Computed values

rhombohedral Rh2Ni3 (R-3m)
functional: SevenNet-l3i5 (machine-learned potential)
remark: without LO-TO splitting
maximum zone-center phonon frequency (no LO-TO splitting): 299 1/cm

rhombohedral In3Ga2As4Sb (R3m)
functional: PET-OMat-S (machine-learned potential)
remark: without LO-TO splitting
maximum zone-center phonon frequency (no LO-TO splitting): 237 1/cm

trigonal Ti2AgCu3 (P3m1)
functional: EAM (force field)
remark: without LO-TO splitting
maximum zone-center phonon frequency (no LO-TO splitting): 272 1/cm

L12 Pd3Cu
functional: PET-OMAD-S (machine-learned potential)
remark: without LO-TO splitting
maximum zone-center phonon frequency (no LO-TO splitting): 238 1/cm